Simulation summary

single Mg atom on a freestanding h-BN monolayer with a tetravacancy made by removing one boron atom and its three nearest neighbours | r²SCAN+rVV10 (remark: not checked against measurements; assumes that the spin changes freely) | through-plane migration barrier across the sheet from the landing site: 0.48 eV
individual P atom on a suspended, defect-free single-layer h-BN membrane | RPBE-D3(0) on r²SCAN+rVV10 geometries (remark: r2SCAN+rVV10 missed the one such barrier measured; bonds of the sheet break open; the guest pulls one of the sheet's atoms from its place; the atom probably desorbs more easily than it passes; assumes that the spin changes freely; partly strain, at r2SCAN+rVV10's lattice constant) | through-sheet diffusion barrier measured from the landing position: 5.75 eV
isolated Mn atom on a suspended pristine 1T-PtSe2 monolayer | HSE06+rVV10 on r²SCAN+rVV10 geometries (remark: not checked against measurements; may not be converged; a trap on the path costs more to leave; assumes that the spin changes freely) | through-plane migration barrier across the sheet from the landing site: 1.44 eV
Fe adatom on substrate-free graphene with a V_2 (divacancy) defect | rev-vdW-DF2 on r²SCAN+rVV10 geometries (remark: not checked against measurements; may not be converged; leaving the opening costs more) | through-plane migration barrier across the sheet from the landing site: 0.23 eV
Mg adatom on free-standing 1L 1H-TaS2 with one V_Ta point defect | rev-vdW-DF2 (remark: not checked against measurements; the atom falls into the opening, which then holds it; a hop in from further out wasn't calculated; leaving the opening costs more) | through-plane migration barrier across the sheet from the landing site: 0.00 eV
one Li atom adsorbed on 6% biaxially tensile-strained free-standing monolayer h-BN with a single B vacancy | HSE06+rVV10 on r²SCAN+rVV10 geometries (remark: not checked against measurements; leaving the opening costs more) | through-plane migration barrier across the sheet from the landing site: 0.56 eV
single Ni adatom on free-standing pristine monolayer 1H-MoS2 under 2% biaxial tensile strain | HSE06+rVV10 on r²SCAN+rVV10 geometries (remark: not checked against measurements) | through-plane migration barrier across the sheet from the landing site: 2.59 eV
Sc adatom on freestanding N-doped divacancy graphene with 4 N atoms substituted at the vacancy edge | RPBE on r²SCAN+rVV10 geometries (remark: not checked against measurements; leaving the opening costs more) | through-plane migration barrier across the sheet from the landing site: 1.11 eV
one Na adatom on freestanding perfect h-BN monolayer with the in-plane lattice expanded by 6% biaxially | RPBE on r²SCAN+rVV10 geometries (remark: not checked against measurements) | through-plane migration barrier across the sheet from the landing site: 7.19 eV
Sr adatom on a free-standing 1H-WS2 monolayer with a V_S2 column vacancy (top and bottom S of the same column missing) | HSE06+rVV10 on r²SCAN+rVV10 geometries (remark: not checked against measurements) | through-plane migration barrier across the sheet from the landing site: 8.19 eV
one bismuth atom on free-standing monolayer 1H-MoSe2 with a vacancy of one molybdenum and three of its selenium neighbours (cut from the upper face) | RPBE on r²SCAN+rVV10 geometries (remark: not checked against measurements; leaving the opening costs more) | penetration barrier from above, relative to the landing site: 1.24 eV | ΔE‡ for upward passage through the sheet, relative to the landing site on the lower face: 1.19 eV
Pb single atom on suspended monolayer h-BN with a single V_B defect | rev-vdW-DF2 on r²SCAN+rVV10 geometries (remark: not checked against measurements; leaving the opening costs more) | through-plane migration barrier across the sheet from the landing site: 4.57 eV
one V atom on free-standing monolayer graphene with a pore from four removed atoms (one C and its three nearest neighbours) edged by 6 atoms each bearing one H | HSE06+rVV10 on r²SCAN+rVV10 geometries (remark: not checked against measurements; may not be converged; leaving the opening costs more) | through-plane migration barrier across the sheet from the landing site: 0.37 eV
Hf adatom on a free-standing 1H-MoS2 monolayer with two neighbouring V_S2 column vacancies, top and bottom S missing in each | rev-vdW-DF2 on r²SCAN+rVV10 geometries (remark: not checked against measurements; a trap on the path costs more to leave; leaving the opening costs more) | through-plane migration barrier across the sheet from the landing site: 2.43 eV
one lead atom on free-standing monolayer 1H-WS2 with a vacancy of one tungsten and three of its sulfur neighbours (cut from the upper face) | r²SCAN+rVV10 (remark: not checked against measurements; leaving the opening costs more) | penetration barrier from above, relative to the landing site: 1.71 eV | ΔE‡ for upward passage through the sheet, relative to the landing site on the lower face: 1.89 eV
isolated Zn atom on a suspended pristine 1T-SnS2 monolayer | HSE06+rVV10 on r²SCAN+rVV10 geometries (remark: not checked against measurements; may not be converged) | through-plane migration barrier across the sheet from the landing site: 3.67 eV
one Cu atom on free-standing monolayer graphene with a pore from four removed atoms (one C and its three nearest neighbours) edged by 6 atoms each bearing one H | HSE06+rVV10 on r²SCAN+rVV10 geometries (remark: not checked against measurements) | through-plane migration barrier across the sheet from the landing site: 1.00 eV
Al/1H-WSe2 free-standing monolayer with two adjacent top-face Se monovacancies (one Al atom) | HSE06+rVV10 on r²SCAN+rVV10 geometries (remark: not checked against measurements) | penetration barrier from above, relative to the landing site: 3.16 eV | ΔE‡ for upward passage through the sheet, relative to the landing site on the lower face: 1.86 eV
single Al atom on unsupported graphene with a six-carbon pore, one hexagon in size, whose 6 pore-edge atoms are substituted by O | r²SCAN+rVV10 (remark: not checked against measurements; the atom falls into the opening, which then holds it) | through-plane migration barrier across the sheet from the landing site: 0.00 eV
Li adatom on a free-standing 1T-PtSe2 monolayer with a nearest-neighbour Se divacancy across the layer, one vacancy in the top and one in the bottom face | HSE06+rVV10 on r²SCAN+rVV10 geometries (remark: not checked against measurements; may not be converged) | through-plane migration barrier across the sheet from the landing site: 0.95 eV
1T-HfSe2 monolayer, free-standing, with one top-side Se point vacancy and one Pd atom | r²SCAN+rVV10 (remark: not checked against measurements) | penetration barrier from above, relative to the landing site: 1.99 eV | ΔE‡ for upward passage through the sheet, relative to the landing site on the lower face: 0.58 eV
Ti single atom on divacancy-defective freestanding h-BN monolayer | r²SCAN+rVV10 (remark: not checked against measurements; leaving the opening costs more) | through-plane migration barrier across the sheet from the landing site: 0.63 eV
one Ta atom on free-standing monolayer 1H-MoSe2 with one Se vacancy in the upper face | HSE06+rVV10 on r²SCAN+rVV10 geometries (remark: not checked against measurements; the path crosses beside the opening; from below, a trap on the path costs more to leave; assumes that the spin changes freely) | penetration barrier from above, relative to the landing site: 4.34 eV | ΔE‡ for upward passage through the sheet, relative to the landing site on the lower face: 0.07 eV
Nb adatom on a free-standing 1H-NbS2 monolayer with a V_S2 column vacancy (top and bottom S of the same column missing) | r²SCAN+rVV10 on rev-vdW-DF2 geometries (remark: not checked against measurements; a trap on the path costs more to leave; noisy, as this method makes the sheet falsely magnetic) | through-plane migration barrier across the sheet from the landing site: 1.68 eV